## WMoTeS2Se, sheet
DFT (r2SCAN) results
mixing enthalpy ΔH_mix with respect to WMoS3Se and WMoTe3Se in the same 2D structure: 32.99 meV atom⁻¹